DFT results

Compound & System & Method & Remark & Result \\
\hline
bare TiN(111), ending in Ti & surface Ti atom (bonded to 3 N, and to O of the adsorbate; level with the adsorbate-free surface's top heavy atom; one of 6 alike) beside reacted RuO4 (split into Ru (on Ti) and 4 × O (on Ti)), surface coverage 1.08 nm⁻² & PBEsol ΔSCF on r2SCAN+rVV10 geometries & its lab check passed, but had no case like this; other products may be lower & core-level Ti 2p3/2 binding-energy shift (relative to the substrate's own line) -0.31 eV \\
clean Cu(111) surface & Ti atom (in C4H12N2Ti; bonded to 2 N, and to 4 Cu of the surface) of the adsorbed product of the step Ti(NMe2)3* → Ti(NMe2)2* + NMe2* (earlier: Ti(NMe2)4 dissociates at its bond to NMe2), surface coverage 1.14 nm⁻² & RPBE ΔSCF on r2SCAN+rVV10 geometries & not checked against measurements; the product may have lower forms; less sure for a transition metal in a compound & core-level Ti 2p3/2 binding-energy shift (relative to Ti bonded to 4 N in gaseous Ti(NMe2)4, after adding the adsorbate-free surface's work function) -1.05 eV \\
bare α-Al2O3(0001) & Ti atom (bonded to 4 F, and to 3 O of the surface) of intact adsorbed TiF4, coverage 0.73 per nm² & r2SCAN ΔSCF on r2SCAN+rVV10 geometries & not checked against measurements; partly dissociated, with a bond stretched by over 18%; less sure, as electrons probably drifted into a level that the hole pulls down; less sure for a transition metal in a compound & core-level Ti 2p3/2 binding-energy shift (relative to Ti bonded to 4 F in gaseous TiF4) -2.91 eV; final-state (screening) part of the Ti 2p3/2 shift (relative to Ti bonded to 4 F in gaseous TiF4) -3.18 eV \\
(10-10) surface of AlN with one OH group bound to each outermost aluminum atom and one hydrogen atom to each outermost nitrogen atom & Ti atom (in C6H18N3Ti; bonded to 3 N, and to O of the surface) of the adsorbed product of the step O-H* + Ti(NMe2)4 → O-Ti(NMe2)3* + HNMe2, surface coverage 1.08 nm⁻² & PBEsol ΔSCF on r2SCAN+rVV10 geometries & not checked against measurements; the surface is metastable, as it has a lower form; the product may have lower forms; less sure for a transition metal in a compound & core-level Ti 2p3/2 binding-energy shift (relative to Ti bonded to 4 N in gaseous Ti(NMe2)4) 0.43 eV \\
W(110) slab with a p(2×1) array of O adatoms in threefold-coordinated hollows (½ monolayer) & Ti atom (in C6H18N3Ti; bonded to 3 N, and to 2 O of the surface) of the adsorbed product of the step Ti(NMe2)4 → Ti(NMe2)3* + NMe2*, surface coverage 0.88 nm⁻² & r2SCAN ΔSCF on r2SCAN+rVV10 geometries & not checked against measurements; the product may have lower forms; less sure for a transition metal in a compound & core-level Ti 2p3/2 binding-energy shift (relative to Ti bonded to 4 N in gaseous Ti(NMe2)4, after adding the adsorbate-free surface's work function) -0.16 eV; initial-state part of the Ti 2p3/2 shift (relative to Ti bonded to 4 N in gaseous Ti(NMe2)4, after adding the adsorbate-free surface's work function) 2.46 eV; final-state (screening) part of the Ti 2p3/2 shift (relative to Ti bonded to 4 N in gaseous Ti(NMe2)4, after adding the adsorbate-free surface's work function) -2.62 eV \\